DFT results

| compound | space group | system | method | highest stable charge [e] | lowest stable charge [e] |
|---|---|---|---|---|---|
| rhombohedral AlLaO$_{3}$ | #167 | substitutional Ta on the Al site | HSE06 | 2 | 0.00 |